Computed values

orthorhombic BeCd3TeS3 (Amm2, no. 38)
functional: DFT (PBEsol)
mean electron mass: 0.15 electron masses

tetragonal CaLaNi4As4 (P4/mmm, no. 123)
functional: DFT-LDA
density of states within about 0.2 eV of the Fermi level: 0.532 states/eV per atom

CrOF2 (P4/mmm)
functional: LAK
remark: not the ground state; doubtful: it includes the strain energy of another functional's geometry
energy of formation: -2.5 eV per atom

NaHCl2 (Pnnm), +3% uniaxial strain along [010]
functional: vdW-DF-cx
remark: doubtful
hole mass (harmonic mean over directions): 1.924 m_e

rhombohedral AlAgF6 (R-3, no. 148)
functional: DFT (r2SCAN)
remark: doubtful: a missing or small moment may come from starting with too little spin, or none
energy of formation: -2.4 eV per atom

cubic NbPt2 (Fd-3m, no. 227), fixed NbNi2 cell
functional: DFT (PBEsol)
Poisson's ratio (Hill average): 0.325
longitudinal speed of sound in a polycrystal: 7.621 km/s
transverse speed of sound in a polycrystal: 3.880 km/s
elastic Debye temperature: 557.6 K

Fe2Sn (P-3m1), no spin
functional: DFT (r2SCAN)
remark: doubtful: it includes the strain energy of another functional's geometry
energy relative to the ferromagnetic start: 758.3 meV per Fe atom

tetragonal Sc3Ru2Pt (P4/mmm, no. 123)
functional: MACE-MPA-0 (machine-learned potential)
energy of formation: -0.8 eV per atom

orthorhombic CoPt3Ni4 (Imm2, no. 44)
functional: DFT-LDA
calculated band gap: 0.0 eV

BaAgAl3 (I4mm)
functional: DFT (r2SCAN)
remark: without LO-TO splitting
top optical phonon: 284 cm⁻¹

Cd3Zn3SSe5 (P3m1)
functional: DFT (PBEsol)
lattice constant a: 4.092 Å
lattice constant c: 20.42 Å
density: 5.386 g/cm³
mean distance to the nearest neighbour: 2.489 Å

orthorhombic manganese diselenide (MnSe2) (Cmmm, no. 65)
functional: DFT (r2SCAN)
density of states within about 0.2 eV of the Fermi level: 0.581 states/eV per atom
largest spin moment on one atom: 2.963 μB
expt.: MnSe2 (pyrite, Pa-3): ordered moment 5 μB (for Mn)

rhombohedral NaLaAg2Cl6 (R3, no. 146), P = 6 GPa
functional: DFT (PBEsol)
remark: doubtful: it relaxed to a cell whose proportions differ from the given one's by over 8%
volume: 22 Å³ per atom

La8P4Se2S (C2/m), -0.8% uniaxial strain along [010]
functional: hybrid DFT (HSE06)
volume: 29 Å³ per atom

monoclinic Au3Cu7 (C2/m, no. 12)
functional: DFT (PBEsol)
density of states within about 0.2 eV of the Fermi level: 0.279 states/eV per atom
shear modulus (Hill average): 49.54 GPa
Young's modulus (Hill average): 135.5 GPa
Poisson's ratio (Hill average): 0.368
longitudinal speed of sound in a polycrystal: 4.250 km/s
transverse speed of sound in a polycrystal: 1.944 km/s

rhombohedral Sc2SbTe (R-3m, no. 166)
functional: DFT (r2SCAN)
elastic constant C13: 47.62 GPa
elastic constant C33: 102.7 GPa
elastic constant C44: 53.45 GPa
Poisson's ratio (Hill average): 0.251
longitudinal speed of sound in a polycrystal: 4.673 km/s
transverse speed of sound in a polycrystal: 2.696 km/s

trigonal Ru3Ir2Co7 (P3m1, no. 156)
functional: DFT (r2SCAN)
calculated band gap: 0.0 eV

cubic TaW2Pt (Fm-3m, no. 225)
functional: BEEF-vdW
lowest optical phonon at the zone centre (negative if imaginary): 73.39 cm⁻¹

trigonal CaMg2AsSb (P3m1, no. 156)
functional: PET-OMat-S (machine-learned potential)
energy of formation: -0.8 eV per atom

hexagonal PtNi7 (P-6m2, no. 187)
functional: OFR2
remark: doubtful: it includes the strain energy of another functional's geometry
energy of formation: 0.0 eV per atom

tetragonal SrNi2SiGe (I4mm, no. 107)
functional: DFT-LDA
remark: doubtful: it includes the strain energy of another functional's geometry
energy of formation: -0.6 eV per atom

orthorhombic vanadium monoselenide (VSe) (Cmcm, no. 63)
functional: hybrid DFT (HSE06)
calculated band gap: 2.4 eV

CdHg3Mg4S2Se6 (Cm), +2% uniaxial strain along [010], other dimensions held
functional: DFT (r2SCAN)
hole mass (harmonic mean over directions): 0.274 m_e
energy relative to the unstrained cell: 2.346 meV/atom
uniaxial stress, positive in tension: 1.454 GPa

hexagonal Mn5Si3 (P63/mcm, no. 193), (0001) biaxial strain, ε = -0.5%
functional: DFT (r2SCAN)
remark: doubtful: the average over energy may be far from the value at the Fermi level itself, and can even change the other way
density of states within about 0.4 eV of the Fermi level: 0.934 states/eV per atom